{"formula": "BaInMgSn₂", "sg": "I4̄m2, No. 119", "xc": "r2SCAN", "states at Fermi level with spin-orbit coupling [per eV per atom]": 0.37}
{"formula": "O₈W₃", "sg": "Pbam, No. 55", "xc": "HSE06", "sizes of the largest moments within atomic spheres (W) [μB]": 0.46}